DFT results

Compound & Functional & d$_{min}$(Ru-Ru) [angstrom] \\
\hline
Σ7 (41-50)[0001] symmetric tilt grain boundary in hcp Ru & r2SCAN meta-GGA & 2.41 \\